compound & case & functional & remark & result \\
\hline
anatase (TiO$_2$) & point defect Ni$_{\mathrm{Ti}}$, charge -1, spin 1/2, about D2d symmetry & PBEsol on HSE06 geometries & - & total spin population on the Ni atoms 0.72 electrons; total spin population on the O atoms 0.18 electrons; total spin population on the Ti atoms 0.09 electrons \\
m-ZrO$_2$ & point defect Ni$_{\mathrm{Zr}}$, charge +2, spin 1, about C1 symmetry & HSE06 & a lower, rearranged state exists & total spin population on the Ni atoms -0.05 electrons; total spin population on the O atoms 2.11 electrons; total spin population on the Zr atoms -0.06 electrons \\